First-principles data

ordered GeSe$_{0.75}$S$_{0.25}$ in P$\bar{1}$, Cu interstitial (Cu$_{\mathrm{i}}$), an ordered alloy by r²SCAN+rVV10 -> d$_{min}$(Cu–Ge), q = +1 2.33 Å